First-principles data

Task: estimate the DFT (PBEsol) result for interstitial C at the asymmetric 52.2° grain boundary (3 -4 0)/(2 -11 10) (Σ75) in CsCl-type RuAl (site ranked 40 of 125 from the most stable by a learned potential, 0.75 solute atoms per nm²) (remark: not checked against measurements; the solute changed the boundary's structure).
Answer: segregation energy from its most stable site in bulk RuAl (negative if bound) -0.14 eV